SrMn4As2Te2 [I4/mmm] was studied in r2SCAN+rVV10, where its maximum on-site magnetic moment equals 3.94 Bohr magnetons, its magnetisation μ0M equals 0.00 T and its energy advantage of parallel spin alignment over the best alternative arrangement equals -437 meV per magnetic atom. Within r2SCAN+rVV10, KMnHO [Pca21] is found to have a maximum on-site magnetic moment of 3.45 Bohr magnetons, a magnetisation μ0M of 0.00 T and an energy advantage of parallel spin alignment over the best alternative arrangement of -205 meV per magnetic atom. Within r2SCAN+U, NiMnFeO4 [Imma] is found to have a maximum on-site magnetic moment of 3.68 Bohr magnetons, a magnetisation μ0M of 0.16 T and an energy advantage of parallel spin alignment over the best alternative arrangement of -166 meV per magnetic atom. Within DFT (r2SCAN), MnFe3B [Pbcm] is found to have a maximum on-site magnetic moment of 3.04 Bohr magnetons, a magnetisation μ0M of 2.31 T, a magnitude of the spin polarisation P at the Fermi energy of 24 % and an energy advantage of parallel spin alignment over the best alternative arrangement of 89 meV per magnetic atom.